* AlFeZr in Imma: DFT-r2SCAN shear modulus 86 GPa, Young's modulus 209 GPa